Calculated properties

Cu$_3$Te$_4$Cl$_4$ (Cmce, #64) | optB86b-vdW | net magnetic moment μ: 0.00 μ_B/atom
CsSeO$_2$F (Pnma, #62) | DD-RSH-CAM | calculated E$_g$ (DD-RSH-CAM): 6.33 eV
FePd$_6$Au(103) slab (I4$_1$/amd, #141) | r2SCAN | E$_{vac}$ − E$_F$: 4.85 eV
YNbCo (P4/nmm, #129) | r2SCAN (remark: the magnetic order is undecided) | max. atomic moment: 1.59 μB | saturation magnetic polarisation J$_s$: 0.10 T | absolute DOS spin polarization at E$_F$: 1 % | energy advantage of parallel spin alignment over the best alternative arrangement: 0.0 meV per magnetic atom
Ag$_4$Cu$_5$O$_{10}$ (P-1, #2) | r2SCAN | mass density: 6.49 g/cm^3 | E$_{hull}$ (compound itself excluded from the hull): 44 meV atom⁻¹ | N(E$_F$): 0.39 per eV per atom
hexagonal BaZrSe3 (P63/mmc) | r2SCAN+rVV10 | cell volume per atom: 28.3 Å^3/atom
monoclinic InSe (C2/m) | the RPA on a reaction (on r2SCAN's orbitals) | RPA reaction energy for release of solid Se: 1.22 eV per Se atom
Sn$_2$Sb$_2$Te$_5$ (C2/m, #12) | r2SCAN+rVV10 | mass density: 6.29 g/cm^3 | E$_{hull}$ (compound itself excluded from the hull): 42 meV atom⁻¹ | cohesive energy: 2.94 eV/atom | N(E$_F$): 0.18 per eV per atom
TiW$_2$O$_7$ (P-1, #2) | r2SCAN+U+rVV10 | cell volume per atom: 11.2 Å^3/atom
BeSiN2 (Pmc21) | r2SCAN | mass density: 3.26 g/cm^3 | cohesive energy: 5.91 eV/atom [experiment: BeSiN2 (wurtzite, P63mc): density 3.24 g/cm³ (X-ray density)]
TiMoMnRu$_3$Ga$_2$ (Cmme, #67) | PBEsol | max. atomic moment: 1.23 μB | saturation magnetic polarisation J$_s$: 0.10 T | absolute DOS spin polarization at E$_F$: 79 % | energy advantage of parallel spin alignment over the best alternative arrangement: 30 meV per magnetic atom
manganese orthogermanate (I-42d, #122) | r2SCAN | formation energy from the elements: -1.90 eV/atom
Y$_2$PtP$_2$S (P1, #1) | r2SCAN+rVV10 | net magnetic moment μ: 0.00 μ_B/atom
AuScO (Pbam, #55) | r2SCAN+rVV10 | net magnetic moment μ: 0.00 μ_B/atom
Mg2BN2F (R-3m) | r2SCAN+rVV10 | formation energy from the elements: -1.78 eV/atom
Zn$_2$MoO$_5$ (P2$_1$2$_1$2$_1$, #19) | r2SCAN | formation energy from the elements: -1.86 eV/atom
MnInAl$_2$ (P4/nmm, #129) | r2SCAN | max. atomic moment: 3.21 μB | saturation magnetic polarisation J$_s$: 0.05 T | absolute DOS spin polarization at E$_F$: 0.00 % | energy advantage of parallel spin alignment over the best alternative arrangement: -41 meV per magnetic atom
LiCuP$_2$N$_4$(112) slab (I-4, #82) | r2SCAN (remark: may be polar) | surface energy γ: 2.13 J m-2
AuIn$_2$Bi (P-3m1, #164) | r2SCAN+rVV10 | cell volume per atom: 26.2 Å^3/atom
V$_3$Cr$_5$Ag$_2$ (P4/nmm, #129) | r2SCAN | mass density: 7.44 g/cm^3 | E$_{hull}$ (compound itself excluded from the hull): 33 meV atom⁻¹ | cohesive energy: 3.69 eV/atom | N(E$_F$): 0.64 per eV per atom
Zn2Sc2ZrS3 (I4/mmm) | a learned potential, on a structure that the potential relaxed and DFT didn't | volume of the MLFF-optimized structure without DFT optimization: 17.38 Å^3/atom | MLIP formation energy (MLIP-relaxed structure, no DFT relaxation): -1.303 eV/atom | machine-learned force field energy above the hull of competing phases (MLFF-optimised geometry, not optimised by DFT): 246 meV atom⁻¹
Co$_4$Ge (I4/m, #87) | r2SCAN | cell volume per atom: 11.4 Å^3/atom
manganese bismuth telluride (R-3m, #166) | r2SCAN+rVV10 | formation energy from the elements: -0.34 eV/atom
Al$_2$RuVO$_6$ (P6$_3$/mmc, #194) | r2SCAN+U | max. atomic moment: 1.58 μB | saturation magnetic polarisation J$_s$: 0.00 T | absolute DOS spin polarization at E$_F$: 96 % | energy advantage of parallel spin alignment over the best alternative arrangement: -49 meV per magnetic atom